First-principles data

Crystal; Space group; Functional; Result
Ba₂HfSe₄; P2₁/m, #11; r²SCAN+rVV10; "44 component of the elastic stiffness tensor in Voigt notation 13.0 GPa; 55 component of the elastic stiffness tensor in Voigt notation 21.6 GPa; 66 component of the elastic stiffness tensor in Voigt notation 4.6 GPa; 15 component of the elastic stiffness tensor in Voigt notation -12.2 GPa; 25 component of the elastic stiffness tensor in Voigt notation -1.3 GPa; 35 component of the elastic stiffness tensor in Voigt notation 6.6 GPa"
In₂F₃; P1̄, #2; r2SCAN; "45 component of the elastic stiffness tensor in Voigt notation 4.5 GPa; 46 component of the elastic stiffness tensor in Voigt notation 1.6 GPa; 56 component of the elastic stiffness tensor in Voigt notation -0.3 GPa"
CuBSe₂; C2/m, #12; r2SCAN; "11 component of the elastic stiffness tensor in Voigt notation 122 GPa; 12 component of the elastic stiffness tensor in Voigt notation 33.5 GPa; 13 component of the elastic stiffness tensor in Voigt notation 25.4 GPa; 22 component of the elastic stiffness tensor in Voigt notation 54.8 GPa; 23 component of the elastic stiffness tensor in Voigt notation 20.8 GPa; 33 component of the elastic stiffness tensor in Voigt notation 64.9 GPa"
Au₃Ge₂Sb₂; C2/m, #12; r2SCAN; 46 component of the elastic stiffness tensor in Voigt notation 3.1 GPa
VW₃P₈; Cm, #8; r2SCAN; "11 component of the elastic stiffness tensor in Voigt notation 413 GPa; 12 component of the elastic stiffness tensor in Voigt notation 71.1 GPa; 13 component of the elastic stiffness tensor in Voigt notation 106 GPa; 22 component of the elastic stiffness tensor in Voigt notation 308 GPa; 23 component of the elastic stiffness tensor in Voigt notation 120 GPa; 33 component of the elastic stiffness tensor in Voigt notation 357 GPa"
Ca₂IrSi₂; C2/m, #12; r2SCAN; 46 component of the elastic stiffness tensor in Voigt notation 1.9 GPa
Rb₃TlO₂; Pmmn, #59; r²SCAN+rVV10; "11 component of the elastic stiffness tensor in Voigt notation 30.6 GPa; 12 component of the elastic stiffness tensor in Voigt notation 13.3 GPa; 13 component of the elastic stiffness tensor in Voigt notation 10.4 GPa; 22 component of the elastic stiffness tensor in Voigt notation 44.8 GPa; 23 component of the elastic stiffness tensor in Voigt notation 12.6 GPa; 33 component of the elastic stiffness tensor in Voigt notation 24.6 GPa"
Zn₂GaAsO₆; C2/c, #15; r2SCAN; "11 component of the elastic stiffness tensor in Voigt notation 246 GPa; 12 component of the elastic stiffness tensor in Voigt notation 111 GPa; 13 component of the elastic stiffness tensor in Voigt notation 112 GPa; 22 component of the elastic stiffness tensor in Voigt notation 323 GPa; 23 component of the elastic stiffness tensor in Voigt notation 136 GPa; 33 component of the elastic stiffness tensor in Voigt notation 317 GPa"